Computed values

1. rhombohedral Bi (R-3m), -0.5% biaxial strain in the (0001) plane: PBEsol DOS near E_F (about ±0.2 eV) 0.099 states/eV per atom, energy relative to the unstrained structure 0.409 meV per atom, direction-averaged in-plane stress σ_ip (positive for tension) -0.372 GPa